Computed values

* AlGa<sub>2</sub>Li<sub>3</sub>O<sub>6</sub> (space group Cm), (010) face, 13.8 Å film: HSE12 calculated smallest direct gap 3.777 eV
* CoPd (space group Pmma): r2SCAN volume 13.2 Å³/atom
* Ga<sub>3</sub>NP<sub>2</sub> (space group Imm2), (010) face, 5.5 Å film: PBEsol+D3(BJ) electron affinity 5.02 eV
* SiTe<sub>2</sub> (space group P2<sub>1</sub>/c), 2D form, 1 layer: mTASK ionization energy 5.33 eV
* AuFe<sub>2</sub>Pt (space group P4/mmm), (110) face, 5.7 Å film: LDA density of states within about 0.2 eV of the Fermi level 0.961 states/eV per atom, spin polarisation near the Fermi level -60.58 %, largest spin moment on one atom 2.944 μB
* NbW<sub>3</sub> (space group Fm-3m): HSE06 density of states within about 0.4 eV of the Fermi level 0.339 states/eV per atom
* InPt<sub>3</sub> (space group C2/m), Pb at the In position, 1 in 8: optB88-vdW density of states within about 0.4 eV of the Fermi level 0.646 states/eV per atom
* Al<sub>4</sub>Ir<sub>3</sub>Ru<sub>3</sub>Ti<sub>2</sub> (space group Imm2), neutral vacant Ru site (site 2 of 3), 24-atom cell: HSE06 density of states within about 0.4 eV of the Fermi level 0.141 states/eV per atom
* Se<sub>2</sub>Zr (space group Pca2<sub>1</sub>), S at the Se position (4-fold site), 1 in 16: SevenNet-0 (machine-learned potential) substitution energy -0.24 eV
* CaInMg (space group Pnma), (001) face, 8.7 Å film: HSE06 work function 3.15 eV
* C<sub>2</sub>SbSc<sub>4</sub>Te (space group P-6m2), neutral vacant Te site, 32-atom cell, from the pure elements: MS2 (remark: doubtful: it includes the strain energy of another functional's geometry) defect formation energy 2.36 eV
* Co3PdNi4 (space group Pmm2), Cu substituting for Pd, 1 in 4: PBEsol density of states within about 0.4 eV of the Fermi level 1.187 states/eV per atom, spin polarisation near the Fermi level -65.04 %, net spin moment of the cell 31.36 μB, largest spin moment on one atom 1.786 μB
* GdMnGe2O7 (space group Cmme), neutral gadolinium on the manganese site (GdMn), 44-atom supercell: r2SCAN net spin moment of the cell 47 μB, largest spin moment on one atom 6.756 μB
* In<sub>5</sub>Sr (space group P6/mmm): OFR2 (remark: doubtful: it includes the strain energy of another functional's geometry) energy of formation -0.28 eV/atom
* BaIr2BAs (space group I4mm), (100) surface, 11.9 Å film: r²SCAN+SOC density of states within about 0.2 eV of the Fermi level 0.365 states/eV per atom
* Hg<sub>2</sub>S<sub>2</sub>SeTeZn<sub>2</sub> (space group Cm): CAM-B3LYP calculated band gap 3.13 eV
* Ba2ScSnO6 (space group Fm-3m), neutral H interstitial, 30-atom cell: HSE06 density of states within about 0.4 eV of the Fermi level 0.485 states/eV per atom
* Sc<sub>6</sub>Se<sub>5</sub>Si (space group C2/m): HSE06 density of states within about 0.4 eV of the Fermi level 0.371 states/eV per atom
* InMg<sub>2</sub>PtSr (space group I4mm): LDA density of states within about 0.2 eV of the Fermi level 0.531 states/eV per atom
* Mn2Zr2CGe2 (space group I4/mmm): PBEsol net moment 0.30 μB/atom
* Ba<sub>2</sub>Zn (space group I4/mcm), (101) face, 13.7 Å film: PBEsol+D3(BJ) density of states within about 0.2 eV of the Fermi level 1.344 states/eV per atom
* Ga<sub>3</sub>Ge<sub>2</sub>La<sub>3</sub>Pd (space group P-62m), (10-10) face, 6.3 Å film: r²SCAN+SOC density of states within about 0.2 eV of the Fermi level 0.374 states/eV per atom
* MnN<sub>3</sub>Sr<sub>3</sub> (space group P6<sub>3</sub>/m): HSE06 density of states within about 0.4 eV of the Fermi level 0.241 states/eV per atom, spin polarisation near the Fermi level 95.86 %, largest spin moment on one atom 1.557 μB
* AgCoY<sub>2</sub> (space group P4/mmm), (110) face, 7.1 Å film: PBEsol largest spin moment on one atom 0.000 μB
* InGaSb2 (space group Pmc21), (110) surface, 11.6 Å film: SCAN+rVV10 ionization energy 4.62 eV
* AlB2-type B<sub>2</sub>Hf, (10-11) face, 10.6 Å film: r2SCAN surface energy 3.07 J/m2
* GaMo<sub>6</sub>Pt (space group Pm-3): PBEsol volume 15.1 Å³/atom
* Ti3Rh2Pd (space group P4/mmm), (101) surface, 11.2 Å film: r2SCAN work function 3.99 eV
* As<sub>2</sub>K<sub>2</sub>PbSn (space group P3m1), (11-20) face, 4.2 Å film: HSE06 surface energy 0.32 J/m2
* Ni3Fe (space group P4/nmm), (100) surface, 3.7 Å film: SOGGA (remark: doubtful: it includes the strain energy of another functional's geometry) surface energy 2.84 J/m2
* Cd<sub>5</sub>SSe<sub>4</sub> (space group C2/m): r2SCAN energy of formation -0.66 eV/atom
* FMg<sub>3</sub>Nb<sub>2</sub>O<sub>7</sub> (space group Cm), far pair: HSE06 (remark: doubtful: it includes the strain energy of another functional's geometry) interaction energy of the pair (negative for attraction) 0.038 eV